r2SCAN meta-GGA run on Zn2P3Cl [C2/c] finished: energy spacing of the two uppermost valence bands = 0.39 eV